DFT results

Q: What does DD-RSH-CAM give for a Cu dopant on a Si site in 4H-SiC (on the 2b site with 4 C neighbours at a mean 1.89 Å)?
A: The closest copper–carbon distance, charge state +1 is 2.02 Å, the Cu displacement from the ideal lattice site, charge state +1 is 0.02 Å, the closest copper–carbon distance, charge state 0 is 2.01 Å, the Cu displacement from the ideal lattice site, charge state 0 is 0.01 Å, the closest copper–carbon distance, charge state -1 is 1.98 Å and the Cu displacement from the ideal lattice site, charge state -1 is 0.09 Å.